Computed values

According to DFT-r2SCAN, Zn at a substitutional site (Zn_C) in diamond (carbon) (neutral defect with 2 unpaired electrons) (remark: rough, as its spin state depends on the k-points) has a nearest-neighbor Zn–C distance of 1.76 Å, a Zn–C stretching force constant for the nearest C atom of 26.9 eV/Å², a zinc–carbon separation for the 2nd through 4th closest neighboring carbon atoms of 1.82 Å and a Zn–C stretching force constant for the 2nd to 4th nearest C atoms of 14.7 eV/Å².